FeZr(BO3)2 in R-3
functional: DFT (PBE)
E<sub>form</sub>: -2.36 eV/atom